{"formula": "GaS2", "sg": "P21, no. 4", "xc": "r2SCAN+rVV10", "density ρ [g cm⁻³]": 3.10, "formation energy ΔE_cp relative to the most competing phases [meV per atom]": 142, "cohesive energy [eV per atom]": 3.60}
{"formula": "ScZn2Ge3", "sg": "P6/mmm, no. 191", "xc": "r²SCAN", "density ρ [g cm⁻³]": 6.26, "formation energy ΔE_cp relative to the most competing phases [meV per atom]": 272, "cohesive energy [eV per atom]": 3.15, "density of states at the Fermi level [per eV per atom]": 0.42}
{"formula": "Tc2ZnSi3", "sg": "P4mm, no. 99", "xc": "r²SCAN", "density ρ [g cm⁻³]": 7.35, "formation energy ΔE_cp relative to the most competing phases [meV per atom]": 25, "cohesive energy [eV per atom]": 5.12}
{"formula": "CuTi2SbO6", "sg": "P1, no. 1", "xc": "r2SCAN+rVV10", "density ρ [g cm⁻³]": 5.55, "formation energy ΔE_cp relative to the most competing phases [meV per atom]": 62, "cohesive energy [eV per atom]": 5.82, "density of states at the Fermi level [per eV per atom]": 0.03}
{"formula": "LaScHfO5", "sg": "Pna21, no. 33", "xc": "r²SCAN", "density ρ [g cm⁻³]": 7.44, "formation energy ΔE_cp relative to the most competing phases [meV per atom]": 258, "cohesive energy [eV per atom]": 7.16}
{"formula": "Ti3Te2", "sg": "I4/mmm, no. 139", "xc": "r²SCAN", "density ρ [g cm⁻³]": 5.79, "cohesive energy [eV per atom]": 4.35, "density of states at the Fermi level [per eV per atom]": 0.639}
{"formula": "In2WO5", "sg": "P21/c, no. 14", "xc": "r²SCAN", "density ρ [g cm⁻³]": 7.66, "cohesive energy [eV per atom]": 5.27}
{"formula": "Ho2(SO4)3", "sg": "C2", "xc": "r2SCAN+rVV10", "density ρ [g cm⁻³]": 4.72, "experimental value": "Ho2(SO4)3 (phase not stated): density = 3.83 g/cm³ (296 K, sample not very pure, pycnometry)"}
{"formula": "CuSb2", "sg": "Pa-3", "xc": "r2SCAN+rVV10", "density ρ [g cm⁻³]": 7.73, "cohesive energy [eV per atom]": 3.15, "density of states at the Fermi level [per eV per atom]": 0.388}
{"formula": "InAl2TiO6", "sg": "Pnnm, no. 58", "xc": "r2SCAN+U", "density ρ [g cm⁻³]": 3.97, "formation energy ΔE_cp relative to the most competing phases [meV per atom]": 136}
{"formula": "CaMnTiN3", "sg": "Pnma", "xc": "r²SCAN", "density ρ [g cm⁻³]": 4.43, "formation energy ΔE_cp relative to the most competing phases [meV per atom]": -9, "cohesive energy [eV per atom]": 5.36}
{"formula": "MgFeCu2", "sg": "P4/nmm, no. 129", "xc": "r²SCAN", "density ρ [g cm⁻³]": 6.44, "formation energy ΔE_cp relative to the most competing phases [meV per atom]": 109, "cohesive energy [eV per atom]": 3.53, "density of states at the Fermi level [per eV per atom]": 0.42}
{"formula": "V3CrGe4", "sg": "R3, no. 146", "xc": "r²SCAN", "density ρ [g cm⁻³]": 7.18, "formation energy ΔE_cp relative to the most competing phases [meV per atom]": 75, "cohesive energy [eV per atom]": 4.31, "density of states at the Fermi level [per eV per atom]": 0.47}
{"formula": "Mn7C3", "sg": "P63mc, no. 186", "xc": "r²SCAN", "density ρ [g cm⁻³]": 7.10, "cohesive energy [eV per atom]": 4.52, "density of states at the Fermi level [per eV per atom]": 0.24, "experimental value": "Mn7C3 (Pnma): density = 7.35 g/cm³ (X-ray density)"}
{"formula": "FeTi(BO3)2", "sg": "P-31c", "xc": "r2SCAN+U", "density ρ [g cm⁻³]": 3.90, "formation energy ΔE_cp relative to the most competing phases [meV per atom]": 20}
{"formula": "MnC6O2N10H8", "sg": "Aea2, no. 41", "xc": "r2SCAN+rVV10", "density ρ [g cm⁻³]": 2.01, "formation energy ΔE_cp relative to the most competing phases [meV per atom]": 203, "cohesive energy [eV per atom]": 4.73}